Simulation summary

Calculations on TaV2C2 in R-3m, No. 166 (+1.6% biaxial strain in the (11-20) plane) with PET-MAD-S 1.6 (machine-learned potential) yield a volume of 11 Å³ per atom. With PBEsol, we obtain for Ag3VSSe3 in R3m, No. 160 a volume of 27 Å³ per atom. Calculations on K2LiCrH6 in P-3m1, No. 164 with PBEsol yield a volume of 14 Å³ per atom. Calculations on Mo3Cr5 in P4/mmm with MACE-MPA-0 (machine-learned potential) (remark: without LO-TO splitting) yield a highest zone-center phonon of 294 cm⁻¹. Calculations on Be4ZnSe5 in I-4m2, No. 119 with PBEsol yield a formation energy of -0.8 eV per atom. Calculations on BaZrN2 in I-42d with PBEsol (remark: doubtful) yield an electron effective mass of 0.40 electron masses. Calculations on NiO2 in Fm-3m, No. 225 with r2SCAN yield a density of states within about 0.2 eV of the Fermi level of 0.737 states/eV per atom and a mean Fermi velocity of 2.770 10⁵ m/s. With MS1, we obtain for AlB3As4 in R3m, No. 160 (+1% uniaxial strain along [1-100]) a computed smallest direct gap of 1.187 eV. Calculations on Sr4TaNbN2O6 in Amm2, No. 38 with PBEsol yield a volume of 15 Å³ per atom. Calculations on NaInS2 in I-42d, No. 122 with HSE06 yield a computed band gap of 3.1 eV. In the lab, NaInS2 (R-3m) shows a band gap of 2.3 eV. Calculations on Zr2FeSi2 in C2/m, No. 12 (-1% uniaxial strain along [001]) with MS0 yield a density of states within about 0.2 eV of the Fermi level of 0.437 states/eV per atom. With HSE06, we obtain for Na3P in Pm-3m, No. 221 an electron effective mass of 0.24 electron masses. Calculations on AlSn in P-6m2, No. 187 with r2SCAN yield a density of 5.463 g/cm³, a mean distance to the nearest neighbour of 2.947 Å, a lattice constant a of 3.206 Å, a lattice constant c of 14.93 Å and a mean distance from the Al site to its 12 nearest neighbours of 3.041 Å. Calculations on Zr6Ge2N in P-31m (+2% biaxial strain in the (11-20) plane) with r2SCAN yield a strain normal to the (11-20) plane of -1.878 %. With r2SCAN, we obtain for Ni3Fe2VO8 in R-3m, No. 166 a largest spin moment on one atom of 3.920 μB. With r2SCAN, we obtain for SrPd3Li2 in P6/mmm, No. 191 a density of 6.602 g/cm³, a mean distance to the nearest neighbour of 2.663 Å, a lattice constant a of 5.530 Å, a lattice constant c of 3.996 Å and a mean distance from the Li site to its 6 nearest neighbours of 2.557 Å.